First-principles data

Crystal; Symmetry; Method; Remark; Formation energy [eV per atom]
MgZr4Sc; Cmmm; r2SCAN; -; 0.04
GaCsSbH; P3m1; vdW-DF2; -; -0.47
MgCaSi; P4/nmm; r2SCAN; -; -0.48
PtFe4Cr; F-43m; PBEsol; doubtful; -0.04